Computed values

(110) CrNb₃ surface (Fm3̄m, #225), 11.2 Å film / HSE06 (remark: doubtful: it includes the strain energy of another functional's geometry) / surface energy σ: 2.44 J/m²
(100) CsCuF₃ surface (I4/mcm, #140), 12.9 Å film / rev-vdW-DF2 / work function Φ: 5.61 eV
Al₈Rh (I4/mmm, #139) / r²SCAN / E_f: -0.23 eV atom⁻¹
Y3PtAl3Ge2 (P-62m), neutral Al-on-Ge antisite, 27-atom cell / r²SCAN / average nearest-neighbor outward relaxation at the defect site: -0.006 Å / largest host-atom relaxation distance: 0.046 Å
MgLaPdSi2 (I-4m2), (100) surface, 10.4 Å film / HSE06 / calculated energy band gap: 0.00 eV
AsBa₂GaPt₆ (R3̄m, #166) / r²SCAN / mean density of states in a window of roughly ±0.2 eV centred on EF: 0.399 states/eV per atom
(101̄1) Hf₂Mg₂Pt₃ surface (R3̄m, #166), 3.9 Å film / r2SCAN+D3(BJ)-ATM / work function Φ: 3.22 eV
HfSbTe₄ (C2/m, #12) / rVV10 (remark: without LO-TO splitting) / highest phonon wavenumber at q = 0 (without LO–TO splitting): 159 cm-1
Hg₄STe₃ (R3m, #160), In dopant on a Hg site (In_Hg) (site 4 of 4), 1 in 16 / r²SCAN / substitution energy: -0.66 eV
CdPb₃Se₃Te (R3m, #160), neutral Pb on the Te site (Pb_Te), 32-atom cell, from the pure elements / PBEsol / formation energy: 2.26 eV
PdPt₅Zn₄ (P4/mmm, #123) / HISS / calculated energy band gap: 0.00 eV
AlGa₂Ni (Cmcm, #63) / PBEsol / lowest optical-branch frequency at the BZ center (negative for an imaginary mode): 102.2 cm-1
(101) Ir₅Nb₄Zn surface (P4/mmm, #123), 8.5 Å film / MACE-MPA-0 (machine-learned potential) / surface energy σ: 2.54 J/m²
Ag₃Pt₂ (R3̄m, #166) / EAM (force field) / lowest optical-branch frequency at the BZ center (negative for an imaginary mode): 37.68 cm-1
Ge3Si7C2 (P3m1), neutral C-on-Si antisite (site 1 of 7), 48-atom cell, from the pure elements / PET-OMAD-S (machine-learned potential) / formation energy: 0.88 eV
Ge₃Pt₄Se₄Sn (P1, #1) / PBEsol / energy relative to the composition-weighted average of PtSnSe and PtGeSe in their Pca21 forms: 16.14 meV atom⁻¹